DFT results

PBEsol ΔSCF on r2SCAN geometries run on monoclinic hafnium oxide (space group P21/c, no. 14), substitutional S impurity at the O site neighboring the F interstitial, charge +1, on the O site with 3 Hf at 2.04 to 2.14 Å, atom: S with 1 O at 1.72 Å and 5 Hf at 2.39 to 3.10 Å, part of the defect (remark: such values missed their lab check, which had only other elements) finished: S 2p core-level binding energy shift relative to substitutional S on the O site in charge state 0 = 2.15 eV